Calculations on the (10-10) facet of Y2Pt3Cu intermetallic [P6_3/mmc, No. 194] (d_slab = 14.1 Å) with SevenNet-l3i5 (machine-learned potential) yield a surface energy of 1.09 J/m2. With DFT (PBEsol), we obtain for the (010) surface of ScPd6Ga2 [C2/m] (6.7 Å film) (remark: doubtful: the cells may differ in a second way, such as a distortion that only some of them made, so their differences needn't come from the stated change) a surface energy of 1.36 J/m2. With HSE06 hybrid DFT, we obtain for the (010) facet of CFe2Ge2LaY [Cm, No. 8] (d_slab = 6.0 Å) (remark: doubtful: it includes the strain energy of another functional's geometry) a surface energy of 1.18 J/m2. With DFT (PBEsol), we obtain for the (10-10) facet of Hf2Pd3In intermetallic [P-3m1, No. 164] (d_slab = 8.0 Å) a surface energy of 1.68 J/m2. Calculations on the (100) facet of Ti3TaW4 intermetallic [Cmm2, No. 35] (d_slab = 7.9 Å) with PET-OMAD-S (machine-learned potential) yield a surface energy of 2.94 J/m2. With optPBE-vdW, we obtain for the (110) facet of Hf3Ru2Ni intermetallic [P4/mmm, No. 123] (d_slab = 11.3 Å) (remark: doubtful: it includes the strain energy of another functional's geometry) a surface energy of 2.05 J/m2. With DFT-LDA, we obtain for the (010) facet of AsB3PSb [Cm, No. 8] (d_slab = 8.5 Å) (remark: doubtful: it includes the strain energy of another functional's geometry) a surface energy of 1.69 J/m2. Calculations on the (111) surface of vacancy-ordered double perovskite Cs2TeBr6 [Fm-3m] (12.6 Å film) with r2SCAN meta-GGA yield a surface energy of 0.08 J/m2. With DFT (PBEsol), we obtain for the (11-20) facet of Ru2NiCu5 intermetallic [P3m1, No. 156] (d_slab = 3.9 Å) a surface energy of 2.32 J/m2. With DFT (PBEsol), we obtain for the (101) facet of Pu2Pd2In intermetallic [P4/mbm, No. 127] (d_slab = 5.2 Å) (remark: not the ground state) a surface energy of 1.26 J/m2. With r2SCAN meta-GGA, we obtain for the (100) surface of Au8Ga3Sn2 [C2/m] (6.7 Å film) a surface energy of 0.71 J/m2. Calculations on the (100) surface of TiVW [P4/nmm] (7.7 Å film) with r2SCAN meta-GGA yield a surface energy of 2.59 J/m2. Calculations on the (010) surface of Cs2AgCuO4 [Amm2] (10.4 Å film) with SevenNet-0 (machine-learned potential) yield a surface energy of 0.15 J/m2. With DFT-LDA, we obtain for the (110) facet of Ti3Cu2 intermetallic [I4/mmm, No. 139] (d_slab = 6.5 Å) (remark: doubtful: it includes the strain energy of another functional's geometry) a surface energy of 2.02 J/m2. With r2SCAN meta-GGA, we obtain for the (100) facet of PtPd6Ag2 intermetallic [C2/m, No. 12] (d_slab = 4.1 Å) a surface energy of 1.60 J/m2. Calculations on the (010) facet of calcium scandium copper selenide (CaScCuSe3) [P2_1/m, No. 11] (d_slab = 7.7 Å) with MACE-MPA-0 (machine-learned potential) yield a surface energy of 0.64 J/m2. Calculations on the (001) facet of titanium tantalum oxide (TiTaO4) [P2/c, No. 13] (d_slab = 7.5 Å) with r2SCAN meta-GGA yield a surface energy of 1.60 J/m2. With MS2, we obtain for the (001) facet of bismuth oxysulfide [Pnnm, No. 58] (d_slab = 9.5 Å) (remark: doubtful: it includes the strain energy of another functional's geometry) a surface energy of 0.79 J/m2. Calculations on the (11-20) facet of In5NP2Sb2 [R3m, No. 160] (d_slab = 4.2 Å) with DFT (PBEsol) yield a surface energy of 0.29 J/m2. With HSE06 hybrid DFT, we obtain for the (100) facet of PtAu intermetallic [P4/nmm, No. 129] (d_slab = 11.2 Å) (remark: doubtful: it includes the strain energy of another functional's geometry) a surface energy of 1.39 J/m2. Calculations on the (001) facet of calcium tin telluride (CaSn2Te3) [Immm, No. 71] (d_slab = 13.4 Å) with r2SCAN+SOC (remark: doubtful: it includes the strain energy of another functional's geometry) yield a surface energy of 0.39 J/m2. With TM, we obtain for the (110) surface of NaBH3 [P-1] (11.2 Å film) (remark: doubtful: it includes the strain energy of another functional's geometry) a surface energy of 0.25 J/m2. With vdW-DF3-opt1, we obtain for the (10-10) surface of ZrRh3Ge2 [P63/mmc] (3.7 Å film) a surface energy of 2.00 J/m2. With DFT-LDA, we obtain for the (100) surface of Ti4Mo3 [C2/m] (9.5 Å film) (remark: doubtful: it includes the strain energy of another functional's geometry) a surface energy of 2.85 J/m2.